{"formula": "Ir2Si", "sg": "Pnma", "case": "(0 0 1) facet, 3.8 Å thin film", "xc": "r2SCAN", "average DOS within approximately ±0.2 eV of the Fermi level [states/eV per atom]": 1.003}
{"formula": "TiNbCAs", "sg": "P-3m1", "case": "(11-20) facet, 6.5 Å thin film", "xc": "HSE06", "average DOS within approximately ±0.2 eV of the Fermi level [states/eV per atom]": 0.298}
{"formula": "Mg2LaAu4Zn", "sg": "R-3m", "xc": "PBEsol", "average DOS within approximately ±0.2 eV of the Fermi level [states/eV per atom]": 0.484, "Hill shear modulus [GPa]": 23.19, "polycrystalline Young's modulus (Hill) [GPa]": 64.02, "elastic tensor component C11 [GPa]": 143.6, "elastic tensor component C12 [GPa]": 65.05, "elastic tensor component C13 [GPa]": 70.07}
{"formula": "gallium antimonide", "sg": "I-4m2", "case": "(1 0 0) facet, 8.2 Å thin film", "xc": "PBEsol", "average DOS within approximately ±0.2 eV of the Fermi level [states/eV per atom]": 0.395}